{"formula": "one Ne atom on free-standing graphene with a trivacancy", "xc": "rev-vdW-DF2 on r2SCAN+rVV10 geometries", "remark": "r2SCAN+rVV10 missed its lab check on the few such cases measured; assumes that the spin changes freely; partly strain, at r2SCAN+rVV10's lattice constant", "barrier to pass through the sheet from its physisorption well [eV]": 2.86}